crystal	space group	system	observed	method	remark	result
LaLuY₂O₆	Cm	-	-	r2SCAN	-	average volume per atom 14.1 Å^3/atom
ordered Zn₀.₅Cd₀.₅O	P4̄m2	-	-	SevenNet-l3i5 (machine-learned potential)	-	bulk modulus B0 114 GPa
ZrSeTe	R3m	sheet, 2-layer-thick film	-	rSCAN	-	IP 5.83 eV
rock-salt NaBr	Fm-3m	-	electronic permittivity = 2.64 (square of refractive index), refractive index = 1.641 (at 589 nm, 298 K)	PBEsol	-	average high-frequency dielectric constant 2.937; polarization-averaged long-wavelength refractive index 1.714; Δn (ne − no) 0.000
GaSnTe₂	P4/mmm	-	-	LDA	-	electronic density of states near the Fermi level (within about 0.2 eV) 0.552 states/eV per atom; mean Fermi velocity ⟨vF⟩ 5.953 10⁵ m/s
InGaAlP₃	P3m1	point defect Si_P (next to 1 Ga and 3 In), 1/12 substitution	-	PBE	doubtful: the moment doesn't fit the electron count, so bands are partly filled on this k-mesh	net μ_spin per cell 0.556 μ_B; highest spin magnetic moment among all atomic sites 0.094 μ_B
Fe₃MnPtNi	P4mm	(110)-oriented surface, 3.6 Å thick film	-	r2SCAN	-	magnetization M 2.43 μB per atom
FeIrCo12	R-3	-	-	SevenNet-l3i5 (machine-learned potential)	-	Debye temperature (elastic) 416.5 K